[PBE0-D3(BJ)] gaseous Al(OH)3: dipole moment μ = 0.00 D, HOMO eigenvalue = -9.12 eV, calculated HOMO–LUMO gap = 8.18 eV, ZPE = 108.9 kJ/mol, standard absolute molar entropy, 298 K = 305 J/(mol K), strongest infrared absorption peak, harmonic wavenumber = 645 cm^-1
[PBEsol ΔSCF on r²SCAN+rVV10 geometries] amorphous HfO2 surface at a coverage of 6.7 OH per nm², surface Hf atom (bonded to 6 O and H; 3.3 Å below the adsorbate-free surface's top heavy atom) beside intact adsorbed SiH3(NiPr2), coverage 0.84 per nm² (remark: its lab check passed, but had no case like this; one small patch, and a learned potential made the glass; its calibration, in a metal, may not carry over; less sure for a transition metal in a compound): Hf 4f7/2 core-electron binding energy (CEBE) from the adsorbate-free substrate's vacuum level on a scale anchored to one measured line = 20.36 eV
[r²SCAN+rVV10] short-circuited capacitor of tetragonal P4mm BaTiO3(001) with Ru-terminated RuAl(001) electrodes, 16 cation planes thick, ending in TiO2 below and BaO above, CsCl-type RuAl strained to fit the film, abrupt single-domain model, polarized toward the top interface, at the interface that the polarization points toward (remark: not checked against measurements; the electrode is strained by up to 5.9%): areal density of contacts between oxygen in the film and ruthenium in the electrode = 6.4 per nm², shortest distance from a film oxygen atom to an electrode ruthenium atom = 2.34 Å, mean contact distance between the film's oxygen and the electrode's ruthenium atoms = 2.34 Å, areal density of contacts between barium in the film and ruthenium in the electrode = 31.8 per nm², shortest distance from a film barium atom to an electrode ruthenium atom = 2.68 Å, mean contact distance between the film's barium and the electrode's ruthenium atoms = 3.48 Å
[r²SCAN+rVV10] Mg/Ta co-substituted wurtzite GaN with cation-site fractions of 33.3% Mg and 16.7% Ta, stress-free, one quasi-random Ga24Mg16Ta8N48 cell: mean net Bader charge of Ga = 1.64 e, mean net Bader charge of Ta = 2.49 e, mean net Bader charge of Mg = 1.70 e, mean net Bader charge of N = -1.80 e
[PBEsol Born charges] α-cristobalite SiO2(101) with a single-silanol density of 4.9 nm⁻², cell's unreacted O-H bonds (4, held in place) around the step O-H* + SiMe2(NMe2)2 → O-SiMe2(NMe2)* + HNMe2, 1.6 nm² cell (remark: not checked against measurements; rough, from few k-points): total IR intensity of their stretching modes before the reaction step (electric field normal to the surface) = 24 km/mol
[r²SCAN ΔSCF on r²SCAN+rVV10 geometries] hydroxyl-terminated α-Al2O3(0001) at a bridging OH coverage of 15.3 nm⁻², surface O atom (bonded to H and Al, and to Ti of the adsorbate; donating 2 H bonds to O; 0.2 Å above the adsorbate-free surface's top heavy atom) beside intact adsorbed TiF4, coverage 0.73 per nm² (remark: its lab check passed, but had no case like this): O 1s core-electron binding energy (CEBE) from the adsorbate-free substrate's vacuum level on a scale anchored to one measured line = 536.59 eV, binding energy offset of the oxygen 1s photoemission peak from the substrate's own peak = 2.35 eV, initial-state component of the O 1s binding energy shift with respect to the substrate line = 2.20 eV, final-state term of ΔEB(O 1s) relative to the substrate peak = 0.15 eV
[HISS] interstitial O in amorphous In-Ga-O with an In/Ga atomic ratio of 1/1, at a site where it rests at charge 0 as a peroxide ion, with O bonded to Ga at 1.93 Å, Ga at 1.94 Å, and O bonded to Ga at 1.98 Å, In at 2.15 Å (remark: a learned potential made the glass; not checked against measurements, and a related check on crystals missed; a single hole may be bound too weakly; one site in one model; includes a lasting rearrangement of the glass): trap depth Ec − Et (0/-) = 1.52 eV, trap depth Ec − Et (-/2-) = 1.99 eV, trap level Et − Ev (0/-) = 2.27 eV, trap level Et − Ev (-/2-) = 1.80 eV
[r²SCAN] amorphous In-Ga-O with In:Ga = 3:1, O atom (bonded to 3 In; to 3 In and 1 Ga without the defect; 3.00 Å from the defect) at interstitial H (charge -1; as a hydroxyl; nearest metals In at 2.6 Å, In at 2.6 Å, In at 2.6 Å, In at 2.8 Å and In at 3.1 Å) (remark: such values missed their lab check; a learned potential made the glass; it may ionize in a larger cell; metals trap two of the electrons, and in HSE06 such forms are almost never as stable as charge +1; includes a lasting rearrangement of the glass): ¹⁷O quadrupole coupling constant (C_Q) = 3.21 MHz, electric-field-gradient (EFG) asymmetry η = 0.48
[ωB97M-V//ωB97X-D3(BJ)] gas-phase dissociative electron attachment e⁻ + SbMe2(SMe) → SbMe(SMe) + CH3⁻ (remark: not checked against measurements): Eth (thermochemical, 0 K) = 2.35 eV
[r²SCAN+rVV10] Mo(110) (clean surface), Si atom (in C5H13O2Si; bonded to 2 O and C, and to 2 Mo of the surface) of reacted Si(nPr)(OMe)3 (split into C5H13O2Si (on Mo) and CH3O (on Mo)), coverage 0.65 per nm² (remark: other products may be lower): minimum bond distance r_min(Si–O) = 1.65 Å, distance from Si to its farthest bonded O neighbor = 1.79 Å, length of the Si–C bond = 1.91 Å, shortest Si(adsorbate)–Mo(surface) bond length = 2.59 Å, d_max(Si–Mo) to the surface = 2.75 Å, height above the topmost non-hydrogen atom of the adsorbate-free surface = 2.2 Å
[ωB97M-V//ωB97X-D3(BJ)] gas-phase dissociation AsHMe⁻ → AsMe⁻ + H (remark: not checked against measurements): ΔE_diss(0 K) = 3.05 eV
[r²SCAN+rVV10] TaN/Al0.75Y0.25N/TaN stack in short circuit ((0001)-oriented wurtzite film, Ta-terminated (111) electrodes), 8 cation planes thick, ordered alloy with zigzag chains of the rarer cation, rock-salt TaN strained to fit the film, abrupt single-domain model (remark: this method missed its lab check; the electrode is strained by up to 7.8%; an electrode reconstructed; includes any change in the interface's bonding): change in the interfacial barrier EC − EF on ferroelectric switching (P away from minus toward the electrode) = -0.39 eV, thick-film-scaled ΔΦB for electrons (P away from electrode − P toward electrode) = -0.38 eV, effective screening length of the electrodes = -0.015 Å
[HSE06] alpha-molybdic oxide (Pnma), point defect K_{i}: nearest-neighbor K-O distance (charge state +1) = 2.24 Å, nearest-neighbor K-O distance (charge state 0) = 2.28 Å
[PBEsol] P42/nmc tetragonal HfO2 containing 18.8% tin on the metal sites, stress-free, one quasi-random Hf26Sn6O64 cell (remark: the same calculation in r2SCAN+rVV10 missed its lab check; the tetragonal cell is distorted, and is tetragonal only on average): average clamped static dielectric constant = 47.3, lowest eigenvalue of the clamped static dielectric tensor = 17.4, middle principal static relative permittivity at fixed strain = 52.0, highest principal static relative permittivity at constant strain = 72.6
[rev-vdW-DF2//r²SCAN+rVV10] atomic H adsorbed on Si(111), with one H on each top Si atom, coverage 0.87 per nm², reacted: H2 (with H from the surface, unbound) (remark: not checked against measurements; other products may be lower): E_ads for reactive adsorption from the gas phase (negative if exothermic) = -1.32 eV
[B2GP-PLYP-D3(BJ)//ωB97X-D3(BJ)] the gas-phase dissociation MoCpH(CO)2 → MoCp(CO)2 + H (remark: not checked against measurements; a ground state's spin is unsure): BDE(0 K) = 2.66 eV
[RPBE + transition-state theory with r²SCAN vibrations] Zr2Si (I4/mcm), Si on Zr's site paired with one Zr vacancy (remark: the same calculation in r2SCAN missed its lab check on diffusion in compounds; its lowest form is Si vacancy plus 2 × Si on Zr's site; a lower path may exist): log₁₀(Dd / cm² s⁻¹) of the defect itself at 300 °C, perpendicular to the c axis = -19.3
[PBEsol on r²SCAN geometries] extra sodium atom in porous organosilicate glass (SiCOH) with a 2:3 methyl-to-Si ratio, mean over cells' lowest sites (remark: not checked against measurements; the glass is a bond-switching model): trap level Et − Ev (+/0) = 4.84 eV
[DD-r²SCAN] indium gallium zinc oxide (P2/m), point defect N_{i}, with its cations ordered, net spin 0 μB at charge +3 and 1 μB at charge +2 (remark: an unsure charge correction): ΔQ (+3/+2) = 3.46 amu^½ Å, maximum displacement of any atom between the q = +3 and q = +2 geometries = 0.16 Å
[rev-vdW-DF2] CCHCHC(CH)CHC* on Rh(111) (remark: this method missed its lab check): formation energy relative to CH4(g) and H2(g) = 6.98 eV
[HSE06 on r²SCAN geometries] amorphous In-Ga-Zn oxide (In:Ga:Zn = 1:2:1), In atom (neighbours O at 2.05, 2.13, 2.15, 2.17, 2.23 and 2.63 Å; nearest metal Ga at 3.12 Å; 3.2 Å from the defect) at interstitial H (charge 0; as H on metal; nearest metals Zn at 1.8 Å, Ga at 2.2 Å, In at 3.2 Å, In at 3.3 Å and Ga at 3.3 Å) (remark: a learned potential made the glass; the structure isn't a minimum in HSE06; this method's Ga and In couplings were 30 to 70% too small in two measured radicals; the isotropic part lacks core polarization; this form is never the stable one in HSE06): isotropic hyperfine interaction with the indium-115 nucleus = -18.9 MHz, smallest-magnitude principal value of the ¹¹⁵In hyperfine tensor = -18.5 MHz, middle eigenvalue of the In-115 hyperfine matrix (ordered by magnitude) = -18.7 MHz, ¹¹⁵In hyperfine coupling tensor principal component (largest in magnitude) = -19.4 MHz
[r²SCAN+rVV10] one platinum atom on an unsupported 1T-phase SnS2 monolayer with one sulfur vacancy on the upper side (remark: not checked against measurements): barrier to cross the sheet from its most stable binding site = 2.17 eV
[harmonic transition-state theory on r²SCAN+rVV10//rev-vdW-DF2] loss of one N atom from adsorbed HCN to the surface, forming CH* and N*, on Si-terminated TiSi2 (C54) (111) (remark: the same calculation in rev-vdW-DF2 missed its lab check on barriers): 200 °C forward rate constant, log10(k/s⁻¹) = 1.9, 300 °C forward rate constant, log10(k/s⁻¹) = 3.9, 400 °C forward rate constant, log10(k/s⁻¹) = 5.3, log10 of the reverse rate coefficient in s⁻¹ per surface site at 300 °C, for unit coverages of the reacting species = -5.0, log10 of the reactive sticking probability at 300 °C = -0.1
[r²SCAN+rVV10] Cu(111) with a top layer of composition Cu0.75Sb0.25 (remark: the added element's arrangement is assumed): work function Φ = 4.46 eV